DFT results

Crystal, Symmetry, Functional, Result
BaMgSn2Se6, C2/m, r²SCAN, volume 31.0 Å³ per atom
NiAuO₅N, "Pbca, orthorhombic", r2SCAN+rVV10, density 6.06 g/cm³; energy above competing phases 43 meV/atom; cohesive energy 3.97 eV/atom